DFT results

## a single Ru adatom on Ru(0001) with a quarter monolayer of N
r2SCAN+rVV10 results
remark: not checked against measurements; functionals disagree on its spin; the slab's magnetism may be an artefact; the added element's arrangement is assumed
lowest-barrier direction's hop activation energy: 0.256 eV

## one Ni adatom on strained Cu(111) (ε_xx = ε_yy = +1.5%)
RPBE results
remark: not checked against measurements
lowest-barrier direction's hop activation energy: 0.046 eV

## a single W adatom on W(110) with Zn in a quarter of its top layer
r2SCAN+rVV10 results
remark: not checked against measurements; the added element's arrangement is assumed
lowest-barrier direction's hop activation energy: 1.851 eV

## a single Mo adatom on Rh(111) under 1.5% of biaxial tension
RPBE results
remark: not checked against measurements
lowest-barrier direction's hop activation energy: 0.433 eV

## a single Ru adatom on Mo(110) with Ni in a quarter of its top layer
r2SCAN+rVV10 results
remark: not checked against measurements; the program warned about an electronic state; the added element's arrangement is assumed
lowest-barrier direction's hop activation energy: 0.796 eV

## adsorbed Ru monomer on a pseudomorphic Nb double layer on Ta(110)
RPBE results
remark: not checked against measurements; the added element's arrangement is assumed
lowest-barrier direction's hop activation energy: 0.452 eV

## adsorbed Au monomer on TiN(111) precovered with one monolayer of O in the positions of the next N atoms
r2SCAN+rVV10 results
remark: this method missed its lab check on barriers; the adatom is metastable, as it's lower once it enters or rearranges the surface; an idealized termination
lowest-barrier direction's hop activation energy: 0.080 eV

## hydrogen adatom on iridium (111)
r2SCAN+rVV10 results
remark: this method missed its lab check on barriers; a lower route may have been missed
lowest-barrier direction's hop activation energy: 0.175 eV